DFT results

Calculations on SiH3 adsorbed on Si(111), with one H on each top Si atom (coverage 0.87 per nm², reacted: SiH4 (with H from the surface, unbound)) with RPBE-D3//r2SCAN+rVV10 (remark: not checked against measurements; other products may be lower) yield an energy change on reactive adsorption of the gas-phase molecule (negative if exothermic) of -0.74 eV.

With HSE06-D3//r2SCAN+rVV10, we obtain for C2H4 on OH/H-terminated Ge(100)-(2×1), one of each per dimer, with the OH groups all on one side of the dimer row (coverage 0.78 per nm², reacted: 2 of its C on 1 Ge, inserted into a surface bond, and in the surface 1 Ge-Ge bond opened) (remark: not checked against measurements; other products may be lower) an energy change on reactive adsorption of the gas-phase molecule (negative if exothermic) of -1.07 eV.

With RPBE-D3//r2SCAN+rVV10, we obtain for ClF3/hexagonal La2O3(0001) (clean) (coverage 0.83 per nm², reacted: split into FCl (on La) and 2 × F (on La), 2 Cl-F bonds opened) (remark: not checked against measurements; other products may be lower) an energy change on reactive adsorption of the gas-phase molecule (negative if exothermic) of -3.71 eV.

With RPBE-D3//r2SCAN+rVV10, we obtain for CF adsorbed on the hydroxylated anatase TiO2 (001) surface (4.7 terminal OH nm⁻²) (coverage 0.78 per nm², reacted: split into CO (with O from the surface, unbound) and F (on Ti), 1 C-F bond opened) (remark: not checked against measurements; electrons probably enter the slab's conduction band, so it's sensitive to the cell and method; the real surface's reconstruction is left out; other products may be lower) an energy change on reactive adsorption of the gas-phase molecule (negative if exothermic) of -4.34 eV.

Calculations on ZnEt2 adsorbed on GaN(0001), with H on three in four of the top Ga atoms (coverage 0.95 per nm², reacted: split into ZnC2H5 (on H) and C2H5 (on Ga), 1 Zn-C bond opened) with RPBE-D3//r2SCAN+rVV10 (remark: not checked against measurements; the slab has an unscreened polarization field; other products may be lower) yield an energy change on reactive adsorption of the gas-phase molecule (negative if exothermic) of -1.94 eV.

Calculations on SiH2Cl2 adsorbed on hydroxylated tetragonal SrTiO3(001), SrO-terminated, with 3.3 OH bridging two Sr and 3.3 lattice OH per nm² (coverage 0.83 per nm², reacted: split into SiH2Cl (on O and Sr) and Cl (on Sr), 1 Si-Cl bond opened) with RPBE-D3//r2SCAN+rVV10 (remark: not checked against measurements; the real surface's reconstruction is left out; the surface is metastable, as it has a lower form; other products may be lower) yield an energy change on reactive adsorption of the gas-phase molecule (negative if exothermic) of -2.10 eV.

With RPBE-D3//r2SCAN+rVV10, we obtain for the HBr/amorphous HfO2 adsorption system with a bare substrate (coverage 0.84 per nm², reacted: split into Br (on Hf) and H (on O), 1 Br-H bond opened) (remark: not checked against measurements; one small patch, and a learned potential made the glass; other products may be lower) an energy change on reactive adsorption of the gas-phase molecule (negative if exothermic) of -2.26 eV.

With rev-vdW-DF2, we obtain for SiH(NMe2)3 adsorbed on W(110), with half a layer of O in threefold hollows (2×1) (coverage 0.88 per nm², reacted: split into SiC6H18N3 (on O) and H (on W), 1 Si-H bond opened) (remark: not checked against measurements; other products may be lower) an energy change on reactive adsorption of the gas-phase molecule (negative if exothermic) of -1.64 eV.

With HSE06-D3//r2SCAN+rVV10, we obtain for Zr(NEtMe)4 adsorbed on hydroxylated bixbyite In2O3(111), with 3.4 bridging OH per nm² (coverage 0.56 per nm², reacted: ZrC12H33N4 (with H from the surface, on O)) (remark: not checked against measurements; other products may be lower) an energy change on reactive adsorption of the gas-phase molecule (negative if exothermic) of -2.31 eV.

Calculations on Hf(NMe2)4 adsorbed on hydroxylated monoclinic ZrO2(001), with 7.5 bridging OH per nm² (coverage 0.93 per nm², reacted: HfC8H26N4 (with H2 from the surface, on O)) with RPBE-D3//r2SCAN+rVV10 (remark: not checked against measurements; other products may be lower) yield an energy change on reactive adsorption of the gas-phase molecule (negative if exothermic) of -2.90 eV.

With HSE06-D3//r2SCAN+rVV10, we obtain for SiH(NMe2)3 adsorbed on bare β-Si3N4(0001) (coverage 0.67 per nm², reacted: split into SiC6H18N3 (on N and Si) and H (on N), 1 C-H bond opened) (remark: not checked against measurements; the surface is metastable, as it has a lower form; other products may be lower) an energy change on reactive adsorption of the gas-phase molecule (negative if exothermic) of -6.79 eV.

Calculations on NF3 on Si0.5Ge0.5(100) whose Si–Ge dimers carry OH on Si and H on Ge, alternating sides along the row (coverage 0.82 per nm², reacted: split into NF2 (on Ge) and F (on Si), 1 F-N bond opened) with rev-vdW-DF2//r2SCAN+rVV10 (remark: not checked against measurements; one random arrangement of the alloy; other products may be lower) yield an energy change on reactive adsorption of the gas-phase molecule (negative if exothermic) of -3.31 eV.